r2SCAN0 predicts that Sn incorporated on the P sublattice (Sn_P) in hexagonal CaAuP (P6_3/mmc, No. 194) (1 in 8) (remark: doubtful) has a total spin moment per cell of 0.000 μ_B and a maximum local spin moment of 0.000 μ_B.
BLYP gives a neutral Zn vacancy in Mg4CdZnO6 (C2/m) (48-atom cell) (remark: doubtful: the moment doesn't fit the electron count, so bands are partly filled on this k-mesh) a total spin moment per cell of 1.893 μ_B and a maximum local spin moment of 0.131 μ_B.
PBEsol gives Sc substituting for Ag in AgAlTe2 (I-42d) (1 in 10) (remark: doubtful: the moment doesn't fit the electron count, so bands are partly filled on this k-mesh) a total spin moment per cell of 1.75 μ_B and a maximum local spin moment of 0.715 μ_B.
r2SCAN+rVV10 gives Cd incorporated on the Ti sublattice (Cd_Ti) (site 2 of 2) in rhombohedral La4Ti3O12 (R-3, No. 148) (1 in 6) a total spin moment per cell of 2 μ_B and a maximum local spin moment of 0.603 μ_B.
r2SCAN gives a neutral H interstitial in BaZrSiO5 (C2/c) (32-atom cell) a total spin moment per cell of 1 μ_B.
r2SCAN+rVV10 predicts that Cd incorporated on the Hf sublattice (Cd_Hf) in cotunnite HfO2 (Pnma, No. 62) (1 in 8) has a total spin moment per cell of 2 μ_B and a maximum local spin moment of 0.409 μ_B.
PBEsol gives a neutral N vacancy (V_N) (site 2 of 6) in trigonal GaAl5N6 (P3m1, No. 156) (48-atom cell) (remark: doubtful) a total spin moment per cell of 0.187 μ_B and a maximum local spin moment of 0.006 μ_B.
PBEsol predicts that B incorporated on the Ge sublattice (B_Ge) (site 3 of 4) in a sheet of ordered GeS0.25Se0.75 (1 in 16) (remark: doubtful) has a total spin moment per cell of 0.500 μ_B and a maximum local spin moment of 0.076 μ_B.